Simulation summary

GaRh6Hf (space group P4/mmm, #123), neutral interstitial O atom (O(i)), supercell size: 32 atoms by DFT-PBEsol => D(E) averaged from about 0.4 eV below to about 0.4 eV above EF 0.789 states/eV per atom
LaSrTeSe (space group R3m, #160), neutral vacant Te site (Va(Te)), supercell size: 28 atoms by DFT (r2SCAN) => D(E) averaged from about 0.4 eV below to about 0.4 eV above EF 0.524 states/eV per atom